| compound | space group | case | method | result |
|---|---|---|---|---|
| rubidium copper sulfide RbCu3S2 | C2/m, no. 12 | - | DFT (r2SCAN) | average Bader volume of Rb 26.0 Å^3; average Bader volume of Cu 12.8 Å^3; average Bader volume of S 23.6 Å^3 |
| Eu2NH | R-3m | - | DFT (r2SCAN) | distance between the nearest europium and nitrogen atoms 2.50 Å; distance between the nearest europium and hydrogen atoms 2.67 Å |
| V2Ni3Pd2 | C2/m | - | DFT (r2SCAN) | shear modulus G 83.3 GPa; Young's modulus E 221 GPa; Poisson ratio 0.33; crystal density 9.39 g/cm³; bulk modulus of elasticity 211 GPa; elastic anisotropy (universal index) 1.1 |
| intermetallic SrMg3Cu2 | P6/mmm, no. 191 | - | DFT (r2SCAN) | zz component of the Cu electric-field-gradient tensor in its principal axis system 2.09 ×10²¹ V/m²; EFG asymmetry parameter η at the Cu site 0.09; modulus of the copper nuclear quadrupole coupling e²Qq/h 11.1 MHz; max. NQR freq. (Cu) 5.57 MHz |
| intermetallic BaSn3 | P6_3/mmc, no. 194 | - | DFT (r2SCAN) | imaginary part of the interband dielectric function at 0.5 eV 34; imaginary part of the interband dielectric function at 0.75 eV 22; imaginary part of the interband dielectric function at 1 eV 13; imaginary part of the interband dielectric function at 1.25 eV 12; imaginary part of the interband dielectric function at 1.5 eV 14; imaginary part of the interband dielectric function at 2 eV 19 |
| intermetallic La4NiAu | P2_1/m, no. 11 | - | DFT (r2SCAN) | resistivity × MFP, worst axis 35.4 ×10⁻¹⁶ Ω m² |
| Li5Ce5Si4N12 | P-4b2, no. 117 | - | DFT (r2SCAN) | average Bader volume of Li 3.3 Å^3; average Bader volume of Ce 18.9 Å^3; average Bader volume of Si 3.3 Å^3; average Bader volume of N 17.3 Å^3 |
| NaSbCl2F4 | P4_2/m, no. 84 | - | DFT (r2SCAN) | conduction-band density-of-states effective mass 0.95 m₀; effective conduction band density of states (300 K) 2.3e+19 cm⁻³; energy distance from the lowest conduction band to the next 0.15 eV; effective hole mass 6.5 m₀; DOS effective mass m*_DOS (holes) 11 m₀; effective density of states in the valence band at 300 K 9.7e+20 cm⁻³ |
| rubidium plutonium fluoride RbPuF6 | R-3, no. 148 | - | DFT (r2SCAN) | ab-plane hole mass 49 m₀ |
| intermetallic TiFeNiSn | F-43m, no. 216 | - | DFT (r2SCAN) | imaginary part of the interband dielectric function at 0.5 eV 47; imaginary part of the interband dielectric function at 0.75 eV 37; imaginary part of the interband dielectric function at 1 eV 23; imaginary part of the interband dielectric function at 1.25 eV 19; imaginary part of the interband dielectric function at 1.5 eV 18; imaginary part of the interband dielectric function at 2 eV 19 |
| Sr2SbI | R-3m, no. 166 | 121Sb Mössbauer resonance | r2SCAN+rVV10 | isomer shift (IS) at the Sb site relative to InSb 1.54 mm/s; eQV_zz(Sb) -2.51 mm/s; zz component of the Sb electric-field-gradient tensor in its principal axis system 5.72 ×10²¹ V/m²; EFG asymmetry parameter η at the Sb site 0.00 |
| intermetallic YSc2Al | P4/mmm, no. 123 | - | DFT (r2SCAN) | wavelength of the dip in R(λ) 410 nm; dip reflectance 40 % |
| intermetallic Ta6Nb5Al | Immm, no. 71 | - | DFT (r2SCAN) | Drude plasma frequency 3.17 eV; square root of the mean-square Fermi velocity 2.47 ×10⁵ m/s; electrical resistivity times electron MFP 13.5 ×10⁻¹⁶ Ω m²; ωp,min 2.66 eV; largest principal plasma frequency 3.52 eV; resistivity scaling figure of merit ρλ for the best axis 11.7 ×10⁻¹⁶ Ω m² |
| SrEuAg2S2F2 | P4mm, no. 99 | - | hybrid DFT (HSE06) | calculated band gap Eg 1.03 eV |
| CuV2Te2O10 | P-1 | - | DFT (r2SCAN) | effective electron mass at 3° to the [11−1] direction 3.4 m₀; effective electron mass at 6° to the [1−1−1] direction 11 m₀ |
| intermetallic La4FeSn | Immm, no. 71 | - | DFT (r2SCAN) | magnetization 0.099 T; electron spin polarisation at εF 29 % |